Calculated properties

compound & space group & functional & result \\
\hline
CaAlGaPo4 & I222 & PET-MAD-S 1.6+D3(BJ) (machine-learned potential) & modulus of rigidity (Hill average) 14.05 GPa; E$_{VRH}$ 35.97 GPa; Hill-averaged Poisson ratio 0.280; isotropic aggregate V$_{P}$ 2.568 km s⁻¹; polycrystalline transverse sound velocity 1.419 km s⁻¹; Debye temperature from elastic constants 146.7 K \\
WTa$_{4}$C$_{2}$N$_{3}$ & P3m1, #156 & r²SCAN & calculated E$_{g}$ 0.00 eV \\